hexagonal perovskite Ta4Ba5O15 by a calculation of effective masses (r2SCAN on HSE06's structure, without spin-orbit coupling) => distance from the holes' edge to the other spin's 0.00 eV